Simulation summary

Crystal & Symmetry & System & Theory & Remark & ²⁹Si isotropic hyperfine coupling constant [MHz] & Axial spin-dipolar term b of the ²⁹Si A-tensor (A∥ = a$_{iso}$ + 2b) [MHz] \\
\hline
Si & - & N-Ge pair (N$_{\mathrm{i}}$–Ge$_{\mathrm{Si}}$), charge 0, spin 1/2, about Cs symmetry, nucleus: Si with 4 Si at 2.37 to 2.46 Å, 3.31 Å from the atom with the most spin & DD-PBE0 on HSE06 geometries & the isotropic part lacks core polarization & -83.0 & 2.92 \\
4H-SiC & - & Cr replacing Si, 4H polytype, charge 0, spin 1, on the quasi-cubic site of Si, about C3v symmetry, nucleus: Si with 4 C at 1.88 to 1.89 Å, 5.07 Å from the atom with the most spin & PBEsol on HSE06 geometries & the isotropic part lacks core polarization & 0.86 & -0.07 \\
zincblende Si$_{0.5}$Ge$_{0.5}$ & - & vacancy-B pair (V$_{\mathrm{Si}}$–B$_{\mathrm{Si}}$), an ordered alloy, charge -1, spin 1, about Cs symmetry, nucleus: Si with 4 Ge at 2.40 to 2.42 Å, 4.44 Å from the atom with the most spin, mean of 2 alike & PBEsol on HSE06 geometries & the isotropic part lacks core polarization & -11.4 & -2.73 \\
β-Si3N4 & P63/m & O on N's site, charge -2, spin 1/2, on the N site with 3 Si at a mean 1.74 Å, about C1 symmetry, nucleus: Si with 3 N at 1.80 to 1.84 Å, 2.72 Å from the atom with the most spin & PBEsol on HSE06 geometries & this charge is never the stable one; the isotropic part lacks core polarization & 64.0 & -14.6 \\
Si$_{2}$N$_{2}$O & Cmc2$_{1}$, #36 & vacancy-vacancy pair (V$_{\mathrm{Si}}$–V$_{\mathrm{O}}$), charge -1, spin 1/2, about C1 symmetry, nucleus: Si with 1 O at 1.64 Å and 3 N at 1.69 to 1.76 Å, 1.69 Å from the atom with the most spin & r2SCAN on HSE06 geometries & the isotropic part lacks core polarization & 32.9 & -2.09 \\
α-quartz SiO$_{2}$ & - & vacancy-Mg pair (V$_{\mathrm{O}}$–Mg$_{\mathrm{Si}}$), charge +1, spin 1/2, about C1 symmetry, nucleus: Si with 4 O at 1.59 to 1.67 Å, 1.67 Å from the atom with the most spin & PBEsol on HSE06 geometries & HSE06, which gave the structure, may spread the hole too far; the isotropic part lacks core polarization & 24.6 & -0.57 \\